{"formula": "ordered Cd₀.₅Hg₀.₅As₂", "sg": "F222, No. 22", "xc": "r²SCAN", "calculated band gap [eV]": 0.00}
{"formula": "Co₂V₂Se₃S₃", "sg": "P-1, No. 2", "case": "(2+2) SL", "xc": "r²SCAN", "volume [Å³ per atom]": 16.4}